HSE gives a Ti(Hf) center in HfSiO4 (I41/amd) (charge -2, spin 1, about Cs symmetry, nucleus: Hf with 8 O at 2.06 to 2.36 Å, 3.51 Å from the atom with the most spin) (remark: hardly checked against measurements for such a metal; the isotropic part lacks core polarization) an isotropic ¹⁷⁷Hf hyperfine coupling a of 4.75 MHz and an axial ¹⁷⁷Hf hyperfine coupling b (A∥ = a + 2b) of -0.12 MHz.